Simulation summary

DFT-HSE06 gives magnesium replacing hafnium adjacent to a copper interstitial defect in baddeleyite-type HfO$_{2}$ (charge +2, spin 1/2, about C1 symmetry, nucleus: Hf with 7 O at 2.06 to 2.18 Å, 2.17 Å from the atom with the most spin) (remark: hardly checked against measurements for such a metal; the isotropic part lacks core polarization) a principal component of A(¹⁷⁷Hf) with the smallest absolute value of -16.2 MHz, an intermediate-magnitude principal value of the ¹⁷⁷Hf hyperfine tensor of -17.0 MHz and a largest-magnitude principal value of the ¹⁷⁷Hf hyperfine tensor of -18.8 MHz.